Formula; System; Functional; Remark; Result
fcc Cu(001) junction with an Cl areal density of 7 × 10¹⁸ m⁻² between the two Cu leads; lower layer first, close-packed rows parallel; RPBE; "the same calculation in r2SCAN missed its lab check; an idealized interface; a small or negative work is unsure"; W_sep (weakest cleavage plane) 0.08 J/m2
Σ5 (210)[001] symmetric tilt grain boundary in diamond-cubic Ge; -; HSE; not checked against measurements; work of separation, W_sep 2.01 J/m2
Σ33 (714)[11-2] STGB in FCC Rh; -; r²SCAN; "not checked against measurements; the work of separation may be too high; may not be converged"; work of separation, W_sep 3.96 J/m2
the (43-74) twin boundary in WC-type TaN; -; r²SCAN; "not checked against measurements; a lower structure may exist"; work of separation, W_sep 3.83 J/m2
Σ37 (743)[-111] symmetric tilt grain boundary in bcc Mo; -; RPBE; "not checked against measurements; may depend on the cell's size"; work of separation, W_sep 4.19 J/m2
(101)[010] symmetric tilt grain boundary in θ-CuAl2; -; r²SCAN; "not checked against measurements; a lower structure may exist"; work of separation, W_sep 2.26 J/m2
Σ67 (337)[1-10] symmetric tilt grain boundary in rock-salt ZrN; -; GGA-PBEsol; "not checked against measurements; a lower structure may exist; may depend on the cell's size"; work of separation, W_sep 2.80 J/m2
the Σ7 (21-30)[0001] symmetric tilt grain boundary in hcp Zr; -; RPBE; "not checked against measurements; a lower structure may exist; the work of separation may be too high; may not be converged; may depend on the cell's size"; work of separation, W_sep 2.76 J/m2
[1-210] symmetric tilt grain boundary with (50-51) boundary plane in hcp Ru; -; RPBE; not checked against measurements; work of separation, W_sep 4.23 J/m2
NiSi2/O/NiSi2 stack (fluorite (111) leads, both Si-terminated, 14.3 O atoms/nm²); stacking from bottom to top, close-packed rows parallel, leads aligned; r²SCAN; "this method missed its lab check; an idealized interface; the parted faces rebuild; a lower structure may exist"; W_sep (weakest cleavage plane) 0.81 J/m2
boundary of a (32-52) twin in WC (structure type WC); -; RPBE; not checked against measurements; work of separation, W_sep 4.38 J/m2
bcc Mo(110) / 14.2 O atoms per nm² / bcc W(110) junction; bottom layer first, strain at most 0.3%, close-packed rows parallel; r²SCAN; "this method missed its lab check; an idealized interface"; W_sep (weakest cleavage plane) 1.79 J/m2